compound  space group  theory  result
BrCu6O8Y  Fm-3m, no. 225  r2SCAN  saturation magnetization 0.12 T; spin polarization at the Fermi level 94 %
γ0-Li2MgO4Si  -  r2SCAN  band gap pressure coefficient 65.5 meV/GPa; calculated slope of Eg versus the natural logarithm of volume -5.96 eV; calculated volume deformation potential of the minimum direct band gap -5.96 eV; modulus of hydrostatic compression 91.0 GPa
orthorhombic CrO4V  -  r²SCAN+U  electron band mass 2.80 m0
CuSc2Zn3  Pmm2, no. 25  r2SCAN  nearest-neighbour Cu–Zn distance 2.46 Å; Zn–Zn nearest-neighbor distance 2.48 Å; nearest-neighbour Sc–Cu distance 2.86 Å; nearest-neighbour Sc–Zn distance 2.86 Å